{"formula": "(101) Mg₅Zn₄Al₄ surface", "sg": "I4/m, no. 87", "case": "11.3 Å film", "xc": "DFT (PBEsol)", "vacuum work function [eV]": 3.89}
{"formula": "RhPd₅Au₃", "sg": "Imm2, no. 44", "xc": "MS-PBEl", "DOS near EF (about ±0.4 eV) [states/eV per atom]": 1.423}
{"formula": "(010) La₃SnSb₂ surface", "sg": "Immm, no. 71", "case": "9.7 Å film", "xc": "r2SCAN+SOC", "specific surface energy [J m⁻²]": 0.57}
{"formula": "ZnMoN2", "sg": "P63mc", "case": "(11-20) surface, 5.8 Å film", "xc": "r2SCAN meta-GGA", "ionisation energy [eV]": 3.80}
{"formula": "(100) Pd₃Au surface", "sg": "I4/mmm, no. 139", "case": "5.9 Å film", "xc": "DFT (PBEsol)", "DOS near EF (about ±0.2 eV) [states/eV per atom]": 1.817}
{"formula": "LaSmN₂", "sg": "P4/mmm, no. 123", "xc": "HISS", "remark": "doubtful: the run may have ended in a false, metastable or unconverged electronic or spin state", "calculated band gap [eV]": 0.00}
{"formula": "Y5PdAl4", "sg": "P4/mmm", "case": "neutral Y vacancy (site 1 of 3), 40-atom cell, from the pure elements", "xc": "HSE06 hybrid DFT", "remark": "doubtful: it includes the strain energy of another functional's geometry", "formation enthalpy [eV]": 1.61}
{"formula": "Ti4CrN4", "sg": "I4/m", "xc": "PBEsol+DMFT", "maximum PM-phase persistent d-shell moment [Bohr magnetons]": 0.904, "maximum instantaneous local moment of a d shell [Bohr magnetons]": 2.156, "quasiparticle mass enhancement 1/Z": 1.619}
{"formula": "(100) CsNaSb surface", "sg": "I4/mmm, no. 139", "case": "10.9 Å film", "xc": "WC", "DOS near EF (about ±0.2 eV) [states/eV per atom]": 0.707}
{"formula": "ZnVF₅", "sg": "C2/c, no. 15", "xc": "MS0", "calculated E_gap (HOMO-LUMO) [eV]": 1.740}
{"formula": "W6S8TeSe3", "sg": "Cm", "xc": "r2SCAN+D3(BJ)", "calculated band gap [eV]": 0.81}
{"formula": "Nb5SiAs2", "sg": "I4/mcm", "case": "(100) surface, 10.0 Å film", "xc": "r2SCAN+SOC", "DOS near EF (about ±0.2 eV) [states/eV per atom]": 0.596}
{"formula": "Zn₇SSe₆", "sg": "Imm2, no. 44", "case": "neutral missing Se atom (V_Se) (site 3 of 3), 28-atom cell", "xc": "r2SCAN meta-GGA", "mean outward displacement of first-shell atoms from the defect site [angstrom]": -0.315, "maximum host-atom displacement Δr_max [angstrom]": 0.675}
{"formula": "MgZn₄O₅", "sg": "Immm, no. 71", "xc": "rigid-ion Morse (force field)", "B0 [GPa]": 186}
{"formula": "ZrIrAs", "sg": "P6̄2m, no. 189", "xc": "HSE06 hybrid DFT", "remark": "doubtful: it includes the strain energy of another functional's geometry", "E_form [eV/atom]": -1.03}
{"formula": "YMoN₃", "sg": "C2/c, no. 15", "xc": "r2SCAN meta-GGA", "calculated band gap [eV]": 2.31}
{"formula": "(010) Rb₂WF₄Cl₂ surface", "sg": "C2/m, no. 12", "case": "6.2 Å film", "xc": "r2SCAN meta-GGA", "calculated Eg (direct) [eV]": 0.228}
{"formula": "(100) Cu₈Sb surface", "sg": "I4/mmm, no. 139", "case": "7.8 Å film", "xc": "r2SCAN meta-GGA", "remark": "doubtful", "vacuum work function [eV]": 4.30}
{"formula": "(110) FeCoPd₄ surface", "sg": "P4/mmm, no. 123", "case": "7.6 Å film", "xc": "DFT (PBEsol)", "specific surface energy [J m⁻²]": 2.07}
{"formula": "InAlS2", "sg": "P-1", "xc": "DFT (PBEsol)", "E_form [eV/atom]": -0.80}
{"formula": "TiCo₂B₄", "sg": "Immm, no. 71", "case": "neutral missing Co atom (V_Co), 35-atom cell", "xc": "DFT (PBEsol)", "DOS near EF (about ±0.4 eV) [states/eV per atom]": 0.461}
{"formula": "CuO", "sg": "P42/mmc", "case": "Pb substituting for Cu, 5% Pb", "xc": "DFT (PBEsol)", "DOS near EF (about ±0.4 eV) [states/eV per atom]": 0.531}
{"formula": "HgZn₆S₅Se₂", "sg": "R3m, no. 160", "case": "neutral missing S atom (V_S) (site 1 of 5), 42-atom cell", "xc": "HSE06 hybrid DFT", "calculated largest Eg near the Fermi energy [eV]": 1.183, "calculated E_gap (HOMO-LUMO) [eV]": 1.183}
{"formula": "CsNa₂CuS₂", "sg": "I4mm, no. 107", "case": "neutral missing Cu atom (V_Cu), 30-atom cell, from the pure elements", "xc": "AM05", "remark": "doubtful: it includes the strain energy of another functional's geometry", "formation enthalpy [eV]": 0.85}